Crystal & Symmetry & Case & Functional & Result \\
\hline
MgCd2ZnO4 & Cm & neutral Cd vacancy (site 4 of 4), 32-atom cell, from the pure elements & PET-OMat-S (machine-learned potential) & energy of formation 4.68 eV \\
Fr$_4$RbBr$_5$ (001) & Immm & 12.8 Å film & PBEsol & ionization energy 5.40 eV \\
BaCu$_2$GeS$_3$Se & P1 & - & r2SCAN & cell parameter a 6.173 Å; cell length b 6.265 Å; length of lattice vector c 6.290 Å \\
Cs$_2$NaMnH$_6$ & P$\bar{3}$m1 & neutral Cs self-interstitial, 60-atom cell & r2SCAN & total spin magnetic moment of the cell 11 μ_B; largest single-site spin moment (m$_{max}$) 1.633 μ_B \\